Calculated properties

Formula, System, Theory, Remark, Result
elementary step SiH4* → SiH3* + H* on the Rh(111) surface precovered by 2.5 Me-amd nm⁻², "1.57 nm² cell, Me-amd: N,N'-dimethylacetamidinate", harmonic transition-state theory on rev-vdW-DF2, "this method missed its lab check on clean surfaces' barriers; it may split as it lands; the path may rise further; only an estimate, as no saddle converged", log10 of the forward rate constant in s⁻¹ (200 °C) 10.4; log10 of the forward rate constant in s⁻¹ (300 °C) 10.6; log10 of the forward rate constant in s⁻¹ (400 °C) 10.7
α-cristobalite SiO2(101) with 4.9 single silanols per nm², "surface O atom (bonded to H and Si, and to Y of the adsorbate; donating an H bond to O; 0.1 Å below the adsorbate-free surface's top heavy atom) beside the adsorbed product of the step O-H* + YCp3 → O-Y(C5H5)2* + CpH, coverage 0.61 per nm²", r2SCAN on r2SCAN+rVV10 geometries, the product may have lower forms, "Bader charge of O (ground state) -1.50 e; Bader charge of O (with the core hole, counting its charge) -0.90 e"
Ga-Zn-O in the amorphous phase (Ga:Zn at. ratio 1:5), "O atom (of a hydroxyl; neighbours Ga at 1.89 Å (which has 4 O), Zn at 2.10 Å (3 O), Zn at 2.44 Å (5 O); H at 0.995 Å; 1.0 Å from the defect) at an O vacancy holding two H (charge +2; as one H on metal and a hydroxyl; the missing O was bonded to 4 Zn; nearest metals Zn at 1.9 Å, Zn at 2.0 Å, Zn at 2.4 Å, Zn at 2.7 Å and Zn at 3.5 Å)", LAK ΔSCF on r2SCAN geometries, "a learned potential made the glass; without the cell's charged background, about 0.2 eV higher per unit of positive charge", core-level O 1s binding-energy shift (relative to its element's mean in the defect-free film) 1.74 eV
"BaTiO3 (perovskite, 8 f.u. cell, 2 La in place of Ba, 2 Ga in place of Ti)", a single unstressed quasi-random cell, DFT (PBEsol), not checked against measurements, energy relative to 0.75 perovskite BaTiO3 + 0.25 perovskite LaGaO3 27.8 meV per formula unit
cubic GaP, "W(Ga) center, charge +1, spin 1, about Td symmetry, nucleus: P with 4 Ga at 2.35 to 2.37 Å, 5.94 Å from the atom with the most spin, mean of 12 alike", HSE06 hybrid DFT, -, net spin on the atom (in its Voronoi cell) 0.004 electrons; net p spin on the atom (in its PAW sphere) 0.002 electrons
gaseous Zn(OSiH3), name: (siloxo)zinc, binary-encounter-Bethe (BEB) theory on G0W0 levels//ωB97X-D3(BJ), not checked against measurements, total electron-impact ionization cross section at 70 eV 8.86 Å²; total electron-impact ionization cross section at 100 eV 8.79 Å²; total electron-impact ionization cross section at 200 eV 7.42 Å²; total electron-impact ionization cross section at 500 eV 4.75 Å²; total electron-impact ionization cross section at 1000 eV 3.03 Å²
rutile (TiO2), "Mg(Ti)–Al(Ti), charge 0, spin 1/2, about C1 symmetry, nucleus: Ti with 6 O at 1.80 to 2.11 Å, 3.93 Å from the atom with the most spin", HSE06 hybrid DFT, "a lower, rearranged state exists", principal ⁴⁷Ti hyperfine value (smallest in size) -0.48 MHz; principal ⁴⁷Ti hyperfine value (middle in size) -0.57 MHz; principal ⁴⁷Ti hyperfine value (largest in size) -1.31 MHz; core-polarization part of the isotropic ⁴⁷Ti hyperfine coupling -0.06 MHz
amorphous Si3N4 with 4.3 F and 4.3 NH per nm², "Al atom (bonded to 2 C and Cl, and to N of the surface) of intact adsorbed AlMe2Cl, coverage 0.86 per nm²", HSE06 ΔSCF on r2SCAN+rVV10 geometries, "its lab check passed, but had no case like this; one small patch, and a learned potential made the glass; the surface is metastable, as it has a lower form; its calibration, in a metal, may not carry over", "core-level Al 2p3/2 binding energy (from the vacuum level of the adsorbate-free surface, calibrated to one measured line) 77.74 eV"